When Yb2Te5O13 (P-1) is calculated with r2SCAN+rVV10, the layer electron affinity is 5.02 eV, the layer thickness between outermost nuclei is 10.69 Å, the layer spacing in the crystal is 10.40 Å and the shortest contact between layers is 2.68 Å.

When Cu3(SeO3)2F2 (C2/m) is calculated with r2SCAN+rVV10, the layer electron affinity is 4.28 eV, the layer thickness between outermost nuclei is 3.89 Å, the layer spacing in the crystal is 6.31 Å and the shortest contact between layers is 2.60 Å.

We ran r2SCAN+rVV10 on In(TeO3)Cl (P2_1/c, No. 14) and found that its layer electron affinity is 3.34 eV, its layer thickness between outermost nuclei is 6.60 Å, its layer spacing in the crystal is 8.03 Å and its shortest contact between layers is 3.46 Å.

When GaTe (C2/m, No. 12) is calculated with r2SCAN+rVV10, the layer electron affinity is 3.91 eV, the layer thickness between outermost nuclei is 3.56 Å, the layer spacing in the crystal is 6.15 Å and the shortest contact between layers is 3.92 Å.

When AuRhF6 (C2/m, No. 12) is calculated with r2SCAN+rVV10, the layer electron affinity is 7.88 eV, the layer thickness between outermost nuclei is 2.49 Å, the layer spacing in the crystal is 3.92 Å and the shortest contact between layers is 2.70 Å.

When Cu3(TeO3)2F2 (C2/m) is calculated with r2SCAN+rVV10, the layer electron affinity is 4.28 eV, the layer thickness between outermost nuclei is 4.75 Å, the layer spacing in the crystal is 6.39 Å and the shortest contact between layers is 2.60 Å.

When AlIrBr6 (C2, No. 5) is calculated with r2SCAN+rVV10, the layer electron affinity is 3.88 eV, the layer thickness between outermost nuclei is 2.84 Å, the layer strain when freed is 0.0 %, the layer spacing in the crystal is 6.11 Å and the shortest contact between layers is 3.82 Å.

When Li2ZrI6 (R-3, No. 148) is calculated with r2SCAN+rVV10, the layer electron affinity is 4.46 eV, the layer thickness between outermost nuclei is 3.35 Å, the layer strain when freed is 0.0 %, the layer spacing in the crystal is 6.79 Å and the shortest contact between layers is 4.17 Å.